{"formula": "P42/nmc-phase HfO₂ whose cation sites are 12.5% Cr and whose O sites are 3.12% vacant, the vacancies compensating the dopant", "case": "σ = 0, single SQS configuration, Hf₂₈Cr₄O₆₂", "xc": "r2SCAN+rVV10", "remark": "the tetragonal cell is distorted, and is tetragonal only on average", "ECN(Cr)": 5.1}